intermetallic PtCoNi<sub>6</sub> (P4/mmm, No. 123)
functional: LDA
electronic density of states near the Fermi level (within about 0.2 eV): 1.508 states/eV per atom
spin polarization ratio near the Fermi energy: -66.31 %
maximum local spin moment: 1.722 μ_B

SSeZr (P-3m1, No. 164)
functional: PBE+D3(BJ)
V/N: 23.1 Å³ per atom

PZO (PbZrO<sub>3</sub>) (Amm2, No. 38), +0.8% biaxial strain in the (010) plane
functional: LDA
calculated energy band gap: 2.52 eV

Ga<sub>2</sub>AlAs<sub>3</sub> (gallium aluminum arsenide) (P3m1, No. 156)
functional: PET-OMAD-S+D3(BJ) (machine-learned potential)
V/N: 22.1 Å³ per atom

BiNO<sub>2</sub>Sr (I4/mcm, No. 140)
functional: GGA-PBEsol
V/N: 14.8 Å³ per atom

ordered Hg<sub>0.2</sub>Mg<sub>0.8</sub>S (R3m, No. 160)
functional: r2SCAN+rVV10
remark: doubtful: it includes the strain energy of another functional's geometry
formation energy per atom: -1.39 eV/atom

Al<sub>2</sub>B<sub>2</sub>N<sub>3</sub>P (P-6m2, No. 187)
functional: LDA
remark: doubtful
electronic density of states near the Fermi level (within about 0.2 eV): 0.087 states/eV per atom

Li<sub>2</sub>NbBiO<sub>6</sub> (lithium niobium bismuth oxide) (R3, No. 146)
functional: MACE-MPA-0 (machine-learned potential)
Hill shear modulus: 29.34 GPa
polycrystalline Young's modulus (Hill): 77.86 GPa
single-crystal elastic constant C11: 158.3 GPa
single-crystal elastic constant C12: 75.31 GPa
single-crystal elastic constant C13: 26.52 GPa
single-crystal elastic constant C33: 121.5 GPa